Calculated properties

HSE06 hybrid DFT run on beta-Si3N4 (P63/m), interstitial Ag finished: dNN(Ag–N) at q = 0 = 2.53 angstrom, dNN(Ag–Si) at q = -1 = 2.61 angstrom, dNN(Ag–N) at q = -3 = 2.55 angstrom